Simulation summary

[PBE] Fe, thin (110)-oriented layer, about 8 Å thick, with cobalt in place of the outermost iron: work function = 4.8 eV
[r2SCAN] NaBi (space group P4/mmm), (110) surface, 12.0 Å film (remark: doubtful: it includes the strain energy of another functional's geometry): surface energy = 0.3 J/m2
[EAM (force field)] FePtNi (space group Imm2): shear modulus (Hill average) = 48.58 GPa, Young's modulus (Hill average) = 134.4 GPa, Poisson's ratio (Hill average) = 0.384, longitudinal speed of sound in a polycrystal = 4.232 km/s, transverse speed of sound in a polycrystal = 1.839 km/s, elastic Debye temperature = 270.6 K
[PBEsol] triclinic Ge2N4O2SiTi (space group P1), C_N center (site 2 of 4), doped with 25% carbon: net spin moment of the cell = 1 μB, largest spin moment on one atom = 0.356 μB
[PBE+D3(BJ)] Cd2ZnTe3 (space group P3m1), (11-20) surface, 6.7 Å film: ionization energy = 5.2 eV
[r2SCAN+SOC] (100)-oriented orthorhombic Ge2HfPt surface (space group Pmn2_1), 5.7 Å thick film (remark: doubtful): density of states within about 0.2 eV of the Fermi level = 0.275 states/eV per atom
[r2SCAN] tetragonal MnNaP (space group P4/nmm): density of states within about 0.4 eV of the Fermi level = 0.578 states/eV per atom, spin polarisation near the Fermi level = -13.16 %, largest spin moment on one atom = 2.336 μB; vs lab value: ordered moment = 3.65 μB (PbFCl type, for Mn, extrapolated to 0 K)
[r2SCAN+rVV10] Pt2S2SeTe (space group P3m1), neutral S-on-Pt antisite (next to 3 S and 3 Se), 24-atom cell, from the pure elements (remark: doubtful: it includes the strain energy of another functional's geometry): formation energy = 2.4 eV
[PBE] L10 NiFe (space group P4/mmm), (110) surface, 10.5 Å film: net magnetic moment = 1.7 μB/atom
[PBEsol] (110)-oriented zinc-blende ClCu surface (space group F-43m), 9.4 Å thick film: ionization energy = 5.3 eV
[r2SCAN] hexagonal Lu3Sc5Te (space group P-62m): density = 6.247 g/cm³, mean distance to the nearest neighbour = 3.105 Å, lattice constant a = 8.617 Å, lattice constant c = 3.627 Å, mean distance from Lu to its 11 nearest neighbours = 3.366 Å, mean distance from Sc to its 11 nearest neighbours = 3.312 Å
[PBEsol] (11-20)-oriented rhombohedral GeSi surface (space group R-3m), d_slab = 7.9 Å, hydrogen termination: calculated smallest direct gap = 1.111 eV
[PBEsol] monoclinic Al6GaP7 (space group Cm), V_P⁰ center (site 3 of 7), periodic cell with 42 atoms (remark: doubtful: the moment doesn't fit the electron count, so bands are partly filled on this k-mesh): calculated widest gap near the Fermi level = 0.497 eV, calculated gap between filled and empty levels = 0.000 eV
[PBEsol] tetragonal GaLi2PTe (space group P4/mmm): volume = 20 Å³/atom
[PBE] (10-10)-oriented trigonal MoN2Ti surface (space group P-3m1), 7.4 Å thick film: work function = 4.2 eV
[PBEsol] Sr2Ni2SiGe (space group Pmm2): density of states within about 0.4 eV of the Fermi level = 0.814 states/eV per atom
[LDA] (11-20)-oriented rhombohedral CoRu surface (space group R-3m), 9.0 Å thick film (remark: doubtful: it includes the strain energy of another functional's geometry): surface energy = 3.5 J/m2
[WC] orthorhombic BLi3S3 (space group Pnma): calculated widest gap near the Fermi level = 2.926 eV, calculated gap between filled and empty levels = 2.926 eV
[PBE] hexagonal Ge2Pd6Si (space group P-6) (remark: doubtful: it includes the strain energy of another functional's geometry): energy of mixing from Pd2Ge and Pd2Si in the P31m structure = 5.586 meV/atom
[MACE-MPA-0+D3(BJ) (machine-learned potential)] LaSO (space group Cmce), (110) surface, 10.7 Å film: surface energy = 1.2 J/m2
[PBEsol+D3(BJ)] Sb4SeTe5, neutral Sb vacancy (next to 1 Se and 5 Te) in a sheet, 20-atom cell (remark: doubtful): work function = 5.1 eV
[PBE] Au3Cd2 (space group C2/m), (001) surface, 14.2 Å film (remark: doubtful: it includes the strain energy of another functional's geometry): surface energy = 0.6 J/m2
[r2SCAN] cubic GaLi (space group Fd-3m), V_Li⁰ center, 32-atom simulation cell, Li-rich chemical potentials (remark: doubtful): formation energy = -0.2 eV
[r2SCAN] kyanite (Al2O5Si) (space group P-1), Cd_Al center (site 3 of 4), 1 out of 8: net spin moment of the cell = 1 μB, largest spin moment on one atom = 0.234 μB